Simulation summary

We ran DFT-r2SCAN on Sr₂Rh₃Ir in R-3m, no. 166 and found that its ε2^inter(0.5 eV) is 61, its ε2^inter(0.75 eV) is 52, its ε2^inter(1 eV) is 53, its ε2^inter(1.25 eV) is 47, its ε2^inter(1.5 eV) is 42 and its ε2^inter(2 eV) is 21.
When Cr₂FeNi₉ in P4/mmm, no. 123 is calculated with DFT-r2SCAN, the slope of ln(magnetic moment) vs. ln(volume) is 1.33 and the K is 195 GPa.